Task: estimate the r²SCAN+U+rVV10 result for Br4 I2 Mn1 Tl2 in C2/m.
Answer: electric field gradient (EFG) Vzz at iodine nuclei 64.8 ×10²¹ V/m², asymmetry parameter of the electric field gradient at I 0.02, magnitude of the I quadrupole coupling constant 1077 MHz, highest I NQR frequency 323 MHz, electric field gradient (EFG) Vzz at bromine nuclei 29.4 ×10²¹ V/m² and asymmetry parameter of the electric field gradient at Br 0.01

Task: estimate the r²SCAN + spin-orbit coupling result for As1 Na1 Nb2 O8 in P21/c.
Answer: SOC-induced valence-band spin splitting 0.00 meV, VB spin-splitting coefficient α 0.00 eV Å, spin-orbit-induced spin splitting in the conduction band 0.00 meV and spin-splitting strength α in the conduction band 0.00 eV Å